{"compound": "monoclinic Rb₄PdPtC₄ (rubidium palladium platinum carbide)", "space_group": "C2/m, #12", "system": "applied [010]–[100] shear of +1.5%", "method": "PBEsol", "calculated band gap Eg [eV]": 1.29}
{"compound": "rhombohedral LiF₂H", "space_group": "R3̄m, #166", "method": "PBE0@PBE", "calculated min. direct gap [eV]": 11.12}